Computed values

Task: estimate the r2SCAN result for ScZr2NiCu2Ga3 (space group Amm2).
Answer: interband ε2 averaged over 800–2500 nm 33

Task: estimate the r2SCAN+rVV10 result for Y6BiAs3P2 (space group C2/m).
Answer: interband ε2 averaged over 800–2500 nm 7.5

Task: estimate the r2SCAN result for HfCuSn (space group P6_3mc).
Answer: interband ε2 averaged over 800–2500 nm 24

Task: estimate the r2SCAN result for Ni3Pt (space group I4/mmm).
Answer: interband ε2 averaged over 800–2500 nm 46

Q: What does r2SCAN give for NbNi4Al (space group C2/m)?
A: The interband ε2 averaged over 800–2500 nm is 31.

Q: What does r2SCAN give for Sc4BiSbSe2 (space group P2/m)?
A: The interband ε2 averaged over 800–2500 nm is 12.

Q: What does r2SCAN+rVV10 give for CaIn2As (space group Amm2)?
A: The interband ε2 averaged over 800–2500 nm is 27.

Q: What does r2SCAN give for YPtSn (space group Pnma)?
A: The interband ε2 averaged over 800–2500 nm is 22.

Q: What does r2SCAN give for TaNbMn (space group I4mm)?
A: The interband ε2 averaged over 800–2500 nm is 33.

Q: What does r2SCAN give for MgNbNi2Sn2 (space group R3m)?
A: The interband ε2 averaged over 800–2500 nm is 16.

Q: What does r2SCAN give for Hf2RuIn (space group P4/mmm)?
A: The interband ε2 averaged over 800–2500 nm is 22.

Task: estimate the r2SCAN result for Rh2MnIn (space group P4/mmm).
Answer: interband ε2 averaged over 800–2500 nm 24

Task: estimate the r2SCAN result for TiGa3 (space group I4/mmm).
Answer: interband ε2 averaged over 800–2500 nm 26

Q: What does r2SCAN give for Pt5CuAg2 (space group I4/mmm)?
A: The interband ε2 averaged over 800–2500 nm is 69.

Task: estimate the r2SCAN result for Sc3Co2Ni (space group P4/mmm).
Answer: interband ε2 averaged over 800–2500 nm 18

Q: What does r2SCAN give for Hf2ZnN (space group Cmcm)?
A: The interband ε2 averaged over 800–2500 nm is 30.

Task: estimate the r2SCAN+rVV10 result for VRuBi (space group P4/nmm).
Answer: interband ε2 averaged over 800–2500 nm 44

Task: estimate the r2SCAN result for TaCo2Cu (space group P4/mmm).
Answer: interband ε2 averaged over 800–2500 nm 36

Task: estimate the r2SCAN result for VWNiIr (space group Pmmm).
Answer: interband ε2 averaged over 800–2500 nm 44

Q: What does r2SCAN give for LaPtSi3 (space group I4mm)?
A: The interband ε2 averaged over 800–2500 nm is 27.

Task: estimate the r2SCAN result for Cr2CAs (space group R-3m).
Answer: interband ε2 averaged over 800–2500 nm 29

Q: What does r2SCAN give for Ta4AuZnC2 (space group P-6m2)?
A: The interband ε2 averaged over 800–2500 nm is 37.

Q: What does r2SCAN give for TaVSi (space group P-62m)?
A: The interband ε2 averaged over 800–2500 nm is 32.

Q: What does r2SCAN give for MgPd6Sb2 (space group C2/m)?
A: The interband ε2 averaged over 800–2500 nm is 35.